Simulation summary

crystal, functional, remark, result
"amorphous Zn–Sn–Ga–O (19.2 at.% Zn, 15.1 at.% Sn, 6.5 at.% Ga and 59.2 at.% O)", r2SCAN+rVV10, a learned potential made the glass, density ρ 6.07 g cm⁻³
"amorphous Ge–Ta–Zr–Te–O (18.7 at.% Ge, 9.8 at.% Ta, 1.6 at.% Zr, 1.6 at.% Te and 68.3 at.% O)", r2SCAN+rVV10, a learned potential made the glass; this method failed its lab check; its conductivities tend to be low, Allen–Feldman thermal conductivity κAF at T = 100 K 0.349 W m⁻¹ K⁻¹; Allen–Feldman thermal conductivity κAF at T = 150 K 0.451 W m⁻¹ K⁻¹; Allen–Feldman thermal conductivity κAF at T = 200 K 0.519 W m⁻¹ K⁻¹; Allen–Feldman thermal conductivity κAF at T = 250 K 0.568 W m⁻¹ K⁻¹; Allen–Feldman thermal conductivity κAF at T = 400 K 0.653 W m⁻¹ K⁻¹; Allen–Feldman thermal conductivity κAF at T = 500 K 0.683 W m⁻¹ K⁻¹